First-principles data

- CoZnTi₄N₂ (space group Amm2): PBEsol+DMFT calculated E_gap 0.0 eV
- SbSeS (space group Cm): PET-MAD-S 1.6+D3(BJ) (machine-learned potential) (remark: doubtful: the cell and its end members may not have kept one structure) E_mix (ref. SbSe₂ and SbS₂, both C2/m) 11.65 meV per atom
- Mg₂Hg₂CdTe₅ (space group R3m): r²SCAN ρ 5.730 g/cm3, avg. NN distance rNN 2.822 Å, cell parameter a 4.619 Å, lattice parameter c 56.47 Å, mean bond length between the Mg site and its 4 nearest neighbours 2.809 Å
- InTlThF₆ (space group P-6): GGA-PBEsol mean high-frequency relative permittivity 3.541, directionally averaged long-wavelength refractive index 1.882
- InBa₂O₃Br (space group P4/nmm), -1% biaxial strain in the (001) plane: r2SCAN+D3(BJ) softest optical mode frequency at q = 0 (negative if unstable) 39.62 cm^-1, mean high-frequency relative permittivity 3.990, directionally averaged long-wavelength refractive index 1.998, optical birefringence (extraordinary minus ordinary) -0.003
- AgPtIn₂ (space group P4/mmm): LDA+SOC D(E) averaged from about 0.2 eV below to about 0.2 eV above EF 0.309 states/eV per atom
- Y3O4I (space group P4/mmm): HSE CBM effective mass 0.80 m0
- Sn₂CdPbSe₄ (space group Pmmm): DFT-LDA ΔEf -0.4 eV per atom
- GeNbSi2C3Sn (space group Cm): HSE ΔEf 0.4 eV per atom
- MoHfGe (space group Pnma), +3% biaxial strain in the (100) plane: SevenNet-l3i5 (machine-learned potential) (remark: without LO-TO splitting) top zone-centre optical mode 258 cm^-1
- Cr₃Nb (space group Immm): r²SCAN cell volume per atom 13 A^3/atom
- Al₄NbLu (space group F-43m): r²SCAN ρ 6.025 g/cm3, avg. NN distance rNN 2.782 Å, cell parameter a 7.455 Å, mean bond length between the Lu site and its 16 nearest neighbours 3.126 Å
- HfMgF₆ (space group R-3): GGA-PBEsol ΔEf -3.7 eV per atom
- PdCaF₆ (space group Fm-3m): r²SCAN (remark: doubtful) CBM effective mass 1.74 m0
- Al₂GaAs₃ (space group I-4m2), +2% uniaxial strain along [001]: GFN1-xTB (tight binding) energy difference ΔE with respect to the unstrained lattice 1.434 meV per atom, σ_uniaxial (tensile > 0) 1.040 GPa
- Ga₃InPAs₃ (space group R3m), +3% uniaxial strain along [1-100], other dimensions held: r2SCANh calculated E_gap 0.8 eV
- Al₂TiSi (space group I-4m2), on the lattice of ZrAl2Si: GGA-PBEsol D(E) averaged from about 0.2 eV below to about 0.2 eV above EF 0.309 states/eV per atom, average vF 2.874 10⁵ m/s, intraband plasma frequency ωp (E ∥ ab) 2.418 eV, ρλ perpendicular to the c-axis 30.01 10⁻¹⁶ Ω m²
- In₂Ag₄La (space group I4/mmm): HSE calculated E_gap 0.0 eV
- Pd₂NiTi₃Ge₃ (space group Amm2), +4.5% uniaxial strain along [100]: r2SCAN+SOC cell volume per atom 15 A^3/atom
- Ge₃Sn₆C (space group R3m): HSEsol calculated E_gap 0.0 eV
- IrSbTe (space group P2₁3): GGA-PBEsol calculated direct gap Eg,dir 1.054 eV
- VGaO₄ (space group I-4): BLYP cell volume per atom 20 A^3/atom
- InSn₂N (space group R-3m): MACE-MPA-0 (machine-learned potential) elastic stiffness coefficient c44 9.65 GPa, Poisson's ratio (Hill) 0.374
- Cd2HgSe3 (space group P-4m2): GGA-PBEsol (remark: without LO-TO splitting) top zone-centre optical mode 189 cm^-1
- GePb₂Te₃ (space group P-3m1): HSE ΔEf -0.3 eV per atom
- TiHfGe (space group I4/mmm): r²SCAN (remark: without LO-TO splitting) top zone-centre optical mode 328 cm^-1
- Sn₂Ni (space group I4/mcm): r²SCAN ρ 8.731 g/cm3, avg. NN distance rNN 2.749 Å, cell parameter a 6.375 Å, lattice parameter c 5.544 Å, mean bond length between the Ni site and its 10 nearest neighbours 2.753 Å
- LiRhF4 (space group Cmmm), +2.4% uniaxial strain along [010], other dimensions held: PET-MAD-S 1.6 (machine-learned potential) softest optical mode frequency at q = 0 (negative if unstable) 36.99 cm^-1
- Rb₂Sb₂STe₃ (space group P1): AM05 CBM effective mass 0.82 m0
- Hg3Zn3S4Se2 (space group P3m1): r²SCAN (remark: doubtful: two programs disagree under PBEsol) lattice parameter c 20.12 Å
- Sn₃CaSe₄ (space group Pm-3m): GGA-PBEsol calculated E_gap 0.0 eV
- La₂ZnN₂ (space group I4/mmm): GGA-PBEsol cell volume per atom 18 A^3/atom